## Si3Ge2C3 (space group Cmm2), biaxially strained by +0.75% in the (001) plane
GFN1-xTB (tight binding) results
energy relative to the unstrained cell: 1.082 meV/atom
mean in-plane stress, positive in tension: 1.623 GPa

## Sb2S3, sheet, +0.8% uniaxial strain along a shortest lattice vector
GGA-PBE results
energy relative to the unstrained cell: 0.278 meV/atom
uniaxial stress, positive in tension: 0.570 N/m